{"compound": "Ta4VN5", "space_group": "P-6m2, #187", "system": "-0.8% isotropic strain within the (0001) plane", "method": "DFT (PBEsol)", "density of electronic states g(E) within roughly 0.2 eV on either side of the Fermi level [states/eV per atom]": 0.063, "total energy per atom referenced to zero strain [meV atom⁻¹]": 3.495, "average in-plane stress (tensile positive) [GPa]": -6.702}
{"compound": "ordered Si2.5Ge0.5C2", "space_group": "Imm2, #44", "system": "under uniaxial strain of -3% in the [010] direction", "method": "WC", "density of electronic states g(E) within roughly 0.2 eV on either side of the Fermi level [states/eV per atom]": 0.081}
{"compound": "Sr2TiNbO6", "space_group": "P4/mmm, #123", "method": "DFT (PBEsol)", "density of electronic states g(E) within roughly 0.2 eV on either side of the Fermi level [states/eV per atom]": 0.197}
{"compound": "NbMo3N4", "space_group": "P2/m", "method": "DFT (PBEsol)", "density of electronic states g(E) within roughly 0.2 eV on either side of the Fermi level [states/eV per atom]": 0.483}
{"compound": "Ni2GeSi", "space_group": "Pmc21", "method": "r2SCAN meta-GGA", "density of electronic states g(E) within roughly 0.2 eV on either side of the Fermi level [states/eV per atom]": 0.256}
{"compound": "ScGe2GaTe5", "space_group": "P3m1", "method": "DFT (PBE)", "density of electronic states g(E) within roughly 0.2 eV on either side of the Fermi level [states/eV per atom]": 0.397}
{"compound": "Fe4Co3Pd", "space_group": "Cmmm", "method": "DFT (PBEsol)", "density of electronic states g(E) within roughly 0.2 eV on either side of the Fermi level [states/eV per atom]": 1.021, "spin polarisation near the Fermi level [%]": -71.07, "maximum site-projected spin moment [Bohr magnetons]": 2.829}
{"compound": "SmY2O4Cl", "space_group": "P4/mmm", "method": "r2SCAN meta-GGA", "density of electronic states g(E) within roughly 0.2 eV on either side of the Fermi level [states/eV per atom]": 0.582, "spin polarisation near the Fermi level [%]": 100, "maximum site-projected spin moment [Bohr magnetons]": 4.877}
{"compound": "SnVGe2", "space_group": "P-4m2, #115", "method": "DFT (PBEsol)", "density of electronic states g(E) within roughly 0.2 eV on either side of the Fermi level [states/eV per atom]": 0.726, "Fermi-surface average of vF [10⁵ m/s]": 2.305, "spin polarisation near the Fermi level [%]": 79.66, "maximum site-projected spin moment [Bohr magnetons]": 0.923}
{"compound": "ordered TiS1.5Te0.5", "space_group": "P3m1, #156", "system": "-2% isotropic strain within the (0001) plane", "method": "DFT-LDA", "density of electronic states g(E) within roughly 0.2 eV on either side of the Fermi level [states/eV per atom]": 0.725}
{"compound": "Ag3Cu3Sn2", "space_group": "R3m, #160", "method": "DFT (PBE)", "density of electronic states g(E) within roughly 0.2 eV on either side of the Fermi level [states/eV per atom]": 0.240}
{"compound": "Fe2S3", "space_group": "R-3c, #167", "system": "under uniaxial strain of -1.5% in the [0001] direction", "method": "DFT (PBEsol)", "remark": "doubtful", "density of electronic states g(E) within roughly 0.2 eV on either side of the Fermi level [states/eV per atom]": 0.320}
{"compound": "PtAg", "space_group": "P-6m2", "system": "+1.5% uniaxial strain along [0001]", "method": "DFT (PBEsol)", "density of electronic states g(E) within roughly 0.2 eV on either side of the Fermi level [states/eV per atom]": 0.388, "Fermi-surface average of vF [10⁵ m/s]": 8.819, "total energy per atom referenced to zero strain [meV atom⁻¹]": 2.131, "axial stress under uniaxial loading (tensile positive) [GPa]": 3.394}
{"compound": "RbNdTe2", "space_group": "R-3m, #166", "system": "using the KNdTe2 cell parameters", "method": "DFT (PBE)", "density of electronic states g(E) within roughly 0.2 eV on either side of the Fermi level [states/eV per atom]": 3.923, "Fermi-surface average of vF [10⁵ m/s]": 0.267, "spin polarisation near the Fermi level [%]": 100, "maximum site-projected spin moment [Bohr magnetons]": 3.207}
{"compound": "SnZn3Te4", "space_group": "P4/mmm, #123", "system": "P = 1 GPa", "method": "DFT-LDA", "density of electronic states g(E) within roughly 0.2 eV on either side of the Fermi level [states/eV per atom]": 0.300}
{"compound": "In2NTe", "space_group": "R-3m", "method": "r2SCAN meta-GGA", "density of electronic states g(E) within roughly 0.2 eV on either side of the Fermi level [states/eV per atom]": 0.361, "Fermi-surface average of vF [10⁵ m/s]": 7.423}
{"compound": "Sc6FeTe2", "space_group": "P-62m, #189", "method": "DFT-LDA", "density of electronic states g(E) within roughly 0.2 eV on either side of the Fermi level [states/eV per atom]": 1.087}
{"compound": "V2Se5", "space_group": "I4/mmm", "method": "MS2", "density of electronic states g(E) within roughly 0.2 eV on either side of the Fermi level [states/eV per atom]": 0.708}
{"compound": "ScCuMn2S4", "space_group": "P4/mmm, #123", "system": "P = 4 GPa", "method": "DFT (PBE)", "density of electronic states g(E) within roughly 0.2 eV on either side of the Fermi level [states/eV per atom]": 0.503, "spin polarisation near the Fermi level [%]": 31.11, "maximum site-projected spin moment [Bohr magnetons]": 1.211}
{"compound": "Co3Ni3Cd2C2", "space_group": "Pmmm, #47", "method": "DFT-LDA", "density of electronic states g(E) within roughly 0.2 eV on either side of the Fermi level [states/eV per atom]": 0.619}
{"compound": "full-Heusler CrCo2Al", "system": "+1% isotropic strain within the (111) plane", "method": "DFT-LDA", "density of electronic states g(E) within roughly 0.2 eV on either side of the Fermi level [states/eV per atom]": 1.070, "Fermi-surface average of vF [10⁵ m/s]": 1.201, "spin polarisation near the Fermi level [%]": 96.09, "maximum site-projected spin moment [Bohr magnetons]": 1.392}
{"compound": "NiAs-type MoN", "space_group": "P63/mmc", "method": "DFT (PBEsol)", "density of electronic states g(E) within roughly 0.2 eV on either side of the Fermi level [states/eV per atom]": 0.470, "Fermi-surface average of vF [10⁵ m/s]": 7.032}
{"compound": "HfNi2Si2", "space_group": "I4/mmm, #139", "system": "+1.6% isotropic strain within the (001) plane", "method": "DFT (PBE)", "density of electronic states g(E) within roughly 0.2 eV on either side of the Fermi level [states/eV per atom]": 0.495, "total energy per atom referenced to zero strain [meV atom⁻¹]": 4.379, "average in-plane stress (tensile positive) [GPa]": 3.326}
{"compound": "Au2CuAl", "space_group": "I-4m2, #119", "method": "DFT (PBEsol)", "density of electronic states g(E) within roughly 0.2 eV on either side of the Fermi level [states/eV per atom]": 0.251, "Fermi-surface average of vF [10⁵ m/s]": 9.319, "modulus of rigidity (Hill average) [GPa]": 31.36, "Hill Young's modulus EH [GPa]": 88.33, "stiffness matrix element C11 [GPa]": 184.5, "stiffness matrix element C12 [GPa]": 174.5}
{"compound": "V3S4Se2", "space_group": "P-3m1, #164", "method": "DFT-LDA", "remark": "doubtful", "density of electronic states g(E) within roughly 0.2 eV on either side of the Fermi level [states/eV per atom]": 0.758}
{"compound": "TaSi4C5", "space_group": "P3m1, #156", "method": "DFT (PBE)", "density of electronic states g(E) within roughly 0.2 eV on either side of the Fermi level [states/eV per atom]": 0.264}
{"compound": "B2 IrAl", "space_group": "Pm-3m", "method": "WC", "remark": "doubtful", "density of electronic states g(E) within roughly 0.2 eV on either side of the Fermi level [states/eV per atom]": 0.269}
{"compound": "Sc3CoB2C2", "space_group": "Imm2, #44", "system": "+0.5% isotropic strain within the (010) plane", "method": "DFT-LDA", "density of electronic states g(E) within roughly 0.2 eV on either side of the Fermi level [states/eV per atom]": 0.654}
{"compound": "TiSi", "space_group": "Cmmm, #65", "method": "DFT-LDA", "density of electronic states g(E) within roughly 0.2 eV on either side of the Fermi level [states/eV per atom]": 0.544}
{"compound": "TaSrSe2", "space_group": "P-6m2", "method": "DFT (PBE)", "density of electronic states g(E) within roughly 0.2 eV on either side of the Fermi level [states/eV per atom]": 0.550, "Fermi-surface average of vF [10⁵ m/s]": 3.478}
{"compound": "CoCdSi2As2", "space_group": "R3m", "method": "DFT (PBEsol)", "density of electronic states g(E) within roughly 0.2 eV on either side of the Fermi level [states/eV per atom]": 0.555}
{"compound": "PdNiGeSi", "space_group": "Pmm2", "method": "DFT (PBEsol)", "density of electronic states g(E) within roughly 0.2 eV on either side of the Fermi level [states/eV per atom]": 0.290, "Fermi-surface average of vF [10⁵ m/s]": 6.492}